{"formula": "CH₃CH(CH₃)NH(ads) on CoSi₂(110) with Co/Si termination", "xc": "RPBE//rev-vdW-DF2", "remark": "the same calculation in rev-vdW-DF2 missed its lab check", "formation energy (gas-phase references: CH₄, NH₃, H₂) [eV]": 2.04}
{"formula": "Si(110), with one H on each top Si atom, then modified (H replaced by F: 9.6 per nm²)", "case": "recoil ejection of F from the surface, kick along the outward normal to the F atom, which has 1 F-Si bond to the surface and lies 0.05 Å below the highest atom, 1.25 nm² cell at 0 K, one trajectory after a recoil of 7.238 eV", "xc": "r2SCAN molecular dynamics", "force on fluorine directed back towards the surface at 6.52 fs [eV/Å]": 3.95, "force on fluorine directed back towards the surface at 14.16 fs [eV/Å]": 3.32, "force on fluorine directed back towards the surface at 23.58 fs [eV/Å]": 2.57, "force on fluorine directed back towards the surface at 35.4 fs [eV/Å]": 1.40, "force on fluorine directed back towards the surface at 49.9 fs [eV/Å]": 0.81, "force on fluorine directed back towards the surface at 70.04 fs [eV/Å]": 0.40}
{"formula": "clean α-Al₂O₃(0001) surface", "case": "surface Al atom (bonded to 3 O, and to I of the adsorbate; 0.2 Å above the adsorbate-free surface's top heavy atom) beside intact adsorbed HI, surface coverage 0.73 nm⁻²", "xc": "PBEsol ΔSCF on r2SCAN+rVV10 geometries", "remark": "its lab check passed, but had no case like this; its calibration, in a metal, may not carry over; at best metastable, as a reacted form is lower", "BE(Al 2p3/2) relative to E_vac of the surface prior to adsorption (single-line experimental calibration) [eV]": 78.56}
{"formula": "the reaction Ir(EtCp)(chd)* → Ir(EtCp)* + chd* on Ir(211) precovered with 7.7 CO per nm²", "case": "1.82 nm² cell, chd: 1,3-cyclohexadiene", "xc": "harmonic transition-state theory on RPBE//rev-vdW-DF2", "remark": "the barrier may be far too high, as the path may not begin at the reactant's lowest pose; the saddle has no imaginary mode on a rigid slab; may be too fast, as any rise to the separated fragments isn't counted", "log10 γ (reaction probability per gas-phase collision with the surface, no blocking by the layer, 300 °C)": -38.7}
{"formula": "H interstitial in amorphous Ga₂O₃", "case": "structure 4, 180 atoms per cell", "xc": "HISS + transition-state theory with r2SCAN prefactors", "remark": "a learned potential made the glass; the activation energy is too high, to judge by measurements", "log10 of the defect diffusion coefficient in cm²/s for charge state +1 at 100 °C": -19.6, "log10 of the defect diffusion coefficient in cm²/s for charge state +1 at 200 °C": -15.6, "log10 of the defect diffusion coefficient in cm²/s for charge state +1 at 300 °C": -13.1}
{"formula": "clean Rh(111)", "case": "surface Rh atom (bonded to H and 9 Rh, and to Cl of the adsorbate; 0.1 Å above the adsorbate-free surface's top heavy atom) beside the adsorbed product of the step SiH2Cl* → SiH2* + Cl* (earlier: SiH2Cl2 dissociates at its bond to Cl), surface coverage 1.01 nm⁻²", "xc": "r2SCAN+rVV10", "remark": "the product may have lower forms", "bond distance R(Rh–H) [Å]": 1.94, "shortest Rh–Rh bond length [Å]": 2.65, "d_max(Rh–Rh) [Å]": 2.75, "Rh(surface)-Cl(adsorbate) bond distance [Å]": 2.49}
{"formula": "Si₃N₄ (amorphous, surface NH₂: 4.3 nm⁻², surface NH: 4.3 nm⁻²)", "case": "etch step (*N)3Si(OH) + H2O(g) + H2O(g) → (*N)2Si(OH)2 + *NH + H2O(g) (H2O breaking the Si-N back bond, with a second H2O as the proton's relay), fourfold-coordinated Si, initially 1.65 Å from O and 1.74/1.75/1.77 Å from its N neighbors, 1.75 Å bond dissociates, 1.16 nm² simulation cell", "xc": "r2SCAN+rVV10", "remark": "not checked against measurements; its edge-sharing tetrahedra may be unusually reactive; one patch of a glass that a learned potential made; one site of one small amorphous model; the surface is metastable, as it has a lower form", "ΔE_rxn with reactants and products at infinite separation [eV]": -0.72, "adsorbed product complex energy with respect to the isolated reactants [eV]": -1.22, "desorption energy E_des of the volatile product [eV]": 0.50}
{"formula": "cubic Y₂O₃", "sg": "Ia-3", "case": "Si substitutional on Y paired with a N substitutional on O (SiY–NO), charge -1, spin 1/2, on the Y site with 6 O at a mean 2.28 Å, about C1 symmetry, nucleus: O with 4 Y at 2.21 to 2.30 Å, 4.17 Å from the atom with the most spin", "xc": "DD-PBE0 on HSE06 geometries", "remark": "this charge is never the stable one", "¹⁷O Fermi contact term [MHz]": -14.2, "anisotropic ¹⁷O hyperfine coupling constant b (A∥ = a + 2b) [MHz]": -2.62, "integrated spin magnetization in the atom's Voronoi volume [electrons]": 0.059}
{"formula": "o-HfO₂", "sg": "Pca2₁", "case": "Zr substitutional on Hf paired with a C substitutional on O (ZrHf–CO), charge +1, spin 1/2, on the O site with 4 Hf at a mean 2.18 Å, about C1 symmetry, nucleus: O with 2 Hf at 2.03 to 2.08 Å and 1 Zr at 2.24 Å, 2.56 Å from the atom with the most spin", "xc": "hybrid DFT (HSE06)", "remark": "the electron may be partly the host's own", "¹⁷O Fermi contact term [MHz]": -20.1, "anisotropic ¹⁷O hyperfine coupling constant b (A∥ = a + 2b) [MHz]": -6.40, "¹⁷O quadrupole coupling constant [MHz]": 1.90, "quadrupole asymmetry parameter": 0.18, "integrated spin magnetization in the atom's Voronoi volume [electrons]": 0.043, "s-projected spin magnetization within the atom's PAW sphere [electrons]": 0.002}
{"formula": "amorphous Ga-Zn oxide (Ga:Zn = 1:1)", "case": "Ga atom (bonded to 4 O at 1.81 to 1.88 Å), defect-free, quenched sample 3", "xc": "r2SCAN with semicore states", "remark": "such values missed their lab check; a learned potential made the glass", "NQCC C_Q for Ga-71 [MHz]": -6.8}
{"formula": "clean MgO(100) slab", "case": "C atom (bonded to O and Mo, and to O of the surface) of intact adsorbed Mo(CO)6, surface coverage 0.71 nm⁻²", "xc": "PBEsol ΔSCF on r2SCAN+rVV10 geometries", "remark": "not checked against measurements; a bond of the surface opens; less sure, as electrons probably drifted into a level that the hole pulls down", "C 1s binding energy shift referenced to the C bonded to O and Mo in gas-phase hexacarbonylmolybdenum [eV]": -1.92}
{"formula": "the reaction Mo((CH3)3CN)2(N(CH3)2)2* → Mo(CH3C(CH2)(CH3)N)((CH3)3CN)(N(CH3)2)2* + H* on Mo(321) precovered with 9.0 NH per nm²", "case": "1.67 nm² cell", "xc": "RPBE//rev-vdW-DF2", "remark": "the layer rearranges into a higher form than its reference, and a lower one may exist; it may split as it lands; the barrier may be far too high, as the path may not begin at the reactant's lowest pose; the search may have missed a lower arrangement of the layer; the reactant is unbound in this method, so this means little", "E_a from the adsorbed reactant [eV]": 1.57}
{"formula": "Si₃H₈* dissociation to SiH₃SiHSiH₃* + H* on the Co/Si termination of CoSi(100), EtCp-precovered at 1.9 nm⁻²", "case": "1.56 nm² of surface per periodic cell", "xc": "rev-vdW-DF2", "remark": "this method missed its lab check on clean surfaces' barriers; the barrier may be too high, as the path starts above the reactants' lowest state; the clean surface's cell may differ in width; the clean surface's value is doubtful", "ΔΔE_TS (covered − clean, each vs. gas phase) [eV]": 0.81}
{"formula": "2H-WSe₂", "sg": "P6₃/mmc", "case": "O substitutional on Se paired with a N substitutional on Se (OSe–NSe), 2H polytype, at the measured lattice, charge -1, C3v symmetry, local vibrational mode: the 2nd highest of 5, 2-fold degenerate", "xc": "DFT (r2SCAN)", "isotopic shift in harmonic frequency on replacing the defect's ¹⁴N with ¹⁵N [cm⁻¹]": -17.8}
{"formula": "reactant complex of the gas-phase protolysis Mo(N(CH3)2)4 + CH3CH(CH3)OH → Mo(CH3CH(CH3)O)(N(CH3)2)3 + HN(CH3)2", "case": "spin singlet", "xc": "ωB97X-D3(BJ)", "H-N bond distance (bond that forms during the reaction) [Å]": 1.92, "MBO of the H–N bond that forms in the reaction": 0.05}
{"formula": "gaseous SiF3(NHMe)", "case": "name: trifluoro(methylamino)silane", "xc": "G0W0@ωB97X-D3(BJ)//ωB97X-D3(BJ)", "ionization energy of occupied level 1, counted from the highest, degenerate levels grouped [eV]": 10.5, "ionization energy of occupied level 2, counted from the highest, degenerate levels grouped [eV]": 14.1, "ionization energy of occupied level 3, counted from the highest, degenerate levels grouped [eV]": 15.4, "ionization energy of occupied level 4, counted from the highest, degenerate levels grouped [eV]": 15.7, "ionization energy of occupied level 5, counted from the highest, degenerate levels grouped [eV]": 16.0, "ionization energy of occupied level 6, counted from the highest, degenerate levels grouped [eV]": 16.6}
{"formula": "GaAs(110) slab with a single H adsorbed on every top-layer As and a single OH on every top-layer Ga", "case": "gain peak (mostly the O-H stretch of hydrogen-bonded OH bonded to Ga) in the infrared difference spectrum (after less before, reacting groups only, field normal to the surface, 20 cm-1 line width) of the step O-H* + MoO2Cl2 → O-MoO2Cl* + HCl, cell covering 1.4 square nanometres", "xc": "r2SCAN+rVV10", "remark": "the product may have lower forms", "harmonic vibrational wavenumber ν̃ [cm⁻¹]": 3635}
{"formula": "monolayer MoS₂ containing O_S substitutional defects at 0.7 nm⁻²", "case": "recoil ejection of Mo from the surface, outward kick perpendicular to the surface on the Mo atom (5 Mo-S plus 1 Mo-O surface bonds, 1.63 Å below the top atom), 1.40 nm² supercell at 0 K", "xc": "r2SCAN molecular dynamics", "remark": "not checked against measurements; it probably has to squeeze past another atom", "threshold recoil energy [eV]": 21.8, "recoil threshold in units of the frozen-atom removal energy": 1.59}
{"formula": "OH-terminated α-cristobalite SiO₂(101) with 4.9 OH nm⁻² as single silanols", "case": "reaction O-Nb(OEt)4* + H2O → O-Nb(OH)(OEt)3* + EtOH (co-reactant's ligand exchange; following O-H* + Nb(OEt)5 → O-Nb(OEt)4* + EtOH; the grafted Nb is bonded to one O and one OH of the surface), calculated in a cell of 1.63 square nanometers", "xc": "RPBE//r2SCAN+rVV10", "remark": "not checked against measurements", "adsorption energy E_ads of the reactant (negative = exothermic) [eV]": -0.33, "reaction energy with reactants and products at infinite separation [eV]": -0.07, "overall reaction energy at the most favourable site found (isolated reactants → isolated products) [eV]": -0.27, "reaction energy ΔE from non-interacting reactants to adsorbed products, desorption not included [eV]": -0.44, "volatile by-product desorption energy [eV]": 0.37}
{"formula": "GaN", "case": "Sc substitutional on Ga paired with a B substitutional on Ga (ScGa–BGa), charge +1, spin 1/2, about Cs symmetry, nucleus: Ga with 4 N at 1.92 to 1.94 Å, 1.94 Å from the atom with the most spin, mean of 2 alike", "xc": "r2SCAN on HSE06 geometries", "⁶⁹Ga quadrupole coupling constant [MHz]": 11.9, "integrated spin magnetization in the atom's Voronoi volume [electrons]": -0.006}
{"formula": "amorphous oxide with a metal composition of In:Ga:Zn = 3:2:1", "case": "Ga atom (neighbours O at 1.83, 1.85, 1.87 and 1.90 Å; nearest metal In at 3.11 Å; 2.25 Å from the defect) at interstitial H (charge +1; as a hydroxyl; nearest metals Ga at 2.2 Å, Ga at 2.4 Å, Zn at 2.5 Å, In at 3.0 Å and In at 3.0 Å)", "xc": "LAK ΔSCF on r2SCAN geometries", "remark": "not checked against measurements; a learned potential made the glass; without the cell's charged background, about 0.2 eV higher per unit of positive charge", "Ga 2p core-level binding energy shift relative to the Ga average in the defect-free film [eV]": 0.64}
{"formula": "gaseous SiF(SH)", "case": "name: fluoro(sulfanyl)silicon", "xc": "binary-encounter-Bethe (BEB) theory on G0W0 levels//ωB97X-D3(BJ)", "remark": "this method missed its lab check", "σ_max (total electron-impact ionization) [Å²]": 8.31}
{"formula": "monolayer of GeTe isostructural with SnS", "case": "optimized after seeding polar displacements", "xc": "PBEsol with spin-orbit coupling", "remark": "not checked against measurements", "E_V − E_vac(top) at 0.74 along Γ→X [eV]": -4.066, "E_C − E_vac,top at 0.84 of the Γ→Y path [eV]": -3.484}
{"formula": "ordered Hf₀.₅Zr₀.₅O₂", "sg": "Pc", "case": "Sc substitutional on Hf paired with an Al substitutional on Zr (ScHf–AlZr), polar orthorhombic phase, Hf and Zr in alternate (001) planes, charge -1, spin 1/2, about C1 symmetry, nucleus: Sc with 7 O at 2.04 to 2.41 Å, part of the defect, 2.41 Å from the atom with the most spin", "xc": "PBEsol on HSE06 geometries", "remark": "not checked against measurements; this charge is never the stable one", "nuclear quadrupole coupling constant of ⁴⁵Sc [MHz]": -25.8}
{"formula": "the reaction Pt(acac)2(g) + 2 Al(CH3)3(g) → Pt(s) + 2 Al(acac)(CH3)2(g) + 1/2 C2H4(g) + CH4(g)", "case": "acac: acetylacetonate", "xc": "CCSD(T) with measured sublimation enthalpies", "heat of reaction at 298 K (ΔH) [eV]": -6.14}
{"formula": "single In adatom on the Cu(100) surface", "xc": "DFT (PBEsol)", "remark": "the same calculation in r2SCAN+rVV10 missed its lab check on barriers", "ΔE_hop, easy direction [eV]": 0.279, "adatom–surface atom exchange barrier, E_ex [eV]": 0.912}
{"formula": "the aqueous cleavage of the Si-Si bond of SiH3-SiH3 (a cluster model of silicon) by OH⁻", "case": "2 further explicit waters, etchant at 1 mol/L, associative path", "xc": "ωB97M-V/SMD//B3LYP-D4", "remark": "this method missed its lab check", "relative electronic energy of the pre-reactive complex (separated reactants set to zero) [kJ/mol]": -14.7, "electronic energy of transition state 1 (silicon–oxygen bond formation) referenced to the infinitely separated reactants [kJ/mol]": -14.4, "first-intermediate (adduct) electronic energy relative to the free reactants [kJ/mol]": -30.3, "ΔE‡_elec (separated reactants → TS2, Si–Si bond rupture) [kJ/mol]": -15.8, "ΔE_el(separated reactants → IM2, bond broken and new group on the central atom) [kJ/mol]": -35.6, "electronic energy ΔE of the third TS (transfer of H) measured from the isolated reactants [kJ/mol]": -22.4}
{"formula": "Os", "sg": "P6₃/mmc", "case": "freestanding (0001) thin film (t = 1.08 nm), 5-atomic-layer slab, ordered O adsorption on the top side at a coverage of 7.7 × 10¹⁴ atoms/cm², conduction along [1-100] at 300 K", "xc": "RPBE on rescaled r2SCAN geometries", "remark": "not checked against measurements", "G_ball/W [G₀/nm]": 16.5, "Sharvin conductance per unit area [×10¹⁵ S/m²]": 1.18, "bulk-normalized ballistic conductance per area": 1.05, "CRTA conductivity divided by the bulk value at identical τ": 0.745, "ballistic conductance relative to the clean film along the same crystal direction": 0.763}
{"formula": "the reaction SiBr3* → SiBr2* + Br* on Si-terminated Mo5Si3(110)", "xc": "harmonic transition-state theory on r2SCAN+rVV10//rev-vdW-DF2", "remark": "the same calculation in rev-vdW-DF2 missed its lab check on barriers; further bonds break past the saddle", "log10 k_fwd (s⁻¹) at 200 °C": 10.9, "log10 k_fwd (s⁻¹) at 300 °C": 11.2, "log10 k_fwd (s⁻¹) at 400 °C": 11.4, "log₁₀(k_−1/s⁻¹), reverse step, per site with θ = 1 for each reacting adsorbate, T = 300 °C": 0.4}
{"formula": "pre-reaction complex of the gas-phase protolysis Ru(CH₃O)F₄ + CH₃OH → Ru(CH₃O)₂F₃ + HF", "case": "quartet electronic state", "xc": "ωB97X-D3(BJ)", "distance between the Ru and F atoms whose bond is broken in the reaction [Å]": 1.86, "Ru-F Mayer bond order (bond broken by the reaction)": 0.80, "distance between the H and O atoms whose bond is broken in the reaction [Å]": 0.97, "H-O Mayer bond order (bond broken by the reaction)": 0.93, "Ru-O bond distance (bond that forms during the reaction) [Å]": 2.13, "MBO of the Ru–O bond that forms in the reaction": 0.39}
{"formula": "Si-N bond-breaking reaction in wet etching of silicon nitride by aqueous F⁻ (cluster model Si(NH₂)₂(OH)-NHSiH₃)", "case": "6 additional explicit H₂O, etchant at 1 mol L⁻¹, associative reaction path", "xc": "LC-ωPBE-D3(BJ)/SMD//B3LYP-D4", "remark": "this method missed its lab check", "Gibbs free energy of the reactant complex relative to the separated reactants at 25 °C [kJ/mol]": 10.9, "Gibbs free energy of the first transition state (Si-F bond formation) relative to the separated reactants at 25 °C [kJ/mol]": 29.4, "Gibbs free energy at 25 °C of adduct intermediate Int1 referenced to the infinitely separated reactants [kJ/mol]": 21.2, "G_rel of the 2nd TS (H transfer, 25 °C, reference: reactants at infinite separation) [kJ/mol]": 47.8, "ΔG(separated reactants → adduct Int2) at 25 °C [kJ/mol]": 48.1, "Gibbs free energy change from the separated reactants to the product complex at 25 °C [kJ/mol]": -19.2}
{"formula": "Co atom inserted into amorphous Na₂Si₂O₅", "case": "energetically preferred site of each cell, arithmetic mean over cells", "xc": "HSE06 on r2SCAN geometries", "remark": "not checked against measurements; a learned potential made the glass; inside a band", "E(3+/2+) - E_VBM [eV]": -0.15}